Computed values

r2SCAN run on t-zirconia, Rh substituting for Zr finished: closest rhodium–oxygen distance, charge state +4 = 1.88 angstrom, off-center distance of the Rh dopant, charge state +4 = 0.35 angstrom, closest rhodium–oxygen distance, charge state +3 = 1.91 angstrom, off-center distance of the Rh dopant, charge state +3 = 0.29 angstrom, closest rhodium–oxygen distance, charge state +2 = 1.89 angstrom, off-center distance of the Rh dopant, charge state +2 = 0.29 angstrom
r2SCAN run on hexagonal La2O3 [P-3m1], Rh on La's site finished: closest rhodium–oxygen distance, charge state -2 = 2.06 angstrom, off-center distance of the Rh dopant, charge state -2 = 1.24 angstrom, closest rhodium–oxygen distance, charge state -4 = 2.05 angstrom, off-center distance of the Rh dopant, charge state -4 = 1.32 angstrom
r2SCAN run on B-Ta2O5 [C2/c], Rh on Ta's site finished: closest rhodium–oxygen distance, charge state 0 = 1.79 angstrom, off-center distance of the Rh dopant, charge state 0 = 0.14 angstrom, closest rhodium–oxygen distance, charge state -1 = 1.89 angstrom, off-center distance of the Rh dopant, charge state -1 = 0.17 angstrom, closest rhodium–oxygen distance, charge state -2 = 1.95 angstrom, off-center distance of the Rh dopant, charge state -2 = 0.18 angstrom